When Cu2Ag2K3O8 (space group P-1) is calculated with r2SCAN, the O-p fraction of N(EF) is 76 %.

When Ca4SbAsO (space group Pnma) is calculated with r2SCAN+rVV10, the formation energy is -1.85 eV atom⁻¹.

We ran HSE06 on CaTiN2 (space group Pmmn) and found that its computed Eg is 1.80 eV.

We ran r2SCAN on CsRuAs2O8 (space group C2/m) and found that its calculated density is 4.28 g/cm³ and its cohesive energy per atom is 4.31 eV atom⁻¹.

When SnMgSe3 (space group P42/mnm) is calculated with HSE06, the computed Eg is 1.82 eV.

When CsPb3B3O14S2 (space group P3m1) is calculated with r2SCAN+rVV10, the volume per atom is 15.3 Å3/atom.

We ran HSE06 on PdI2Br (space group C2) and found that its computed smallest valence-to-conduction band separation at the same k-point is 0.61 eV.

We ran PBE on Zr4Ru7As6 (space group Im-3m) and found that its calculated density is 9.25 g/cm³, its E_compound − E_competing phases is -10 meV atom⁻¹, its cohesive energy per atom is 5.97 eV atom⁻¹ and its DOS(EF) is 0.52 per eV per atom.

When MnCu2F6 (space group P21/c) is calculated with r2SCAN, the magnetic moment per atom is 0.33 μB/atom.

We ran r2SCAN with spin-orbit coupling on TlPtKH6 (space group F-43m) and found that its valley splitting at the valence band maximum (r2SCAN) is 234 meV.

We ran HSE06 on Cs3BP2 (space group R-3m) and found that its computed smallest valence-to-conduction band separation at the same k-point is 2.54 eV.

We ran HSEsol on PtAgRb2Br6 (space group P-1) and found that its site magnetic moment (max.) is 0.45 μ_B and its magnetization is 0.00 T.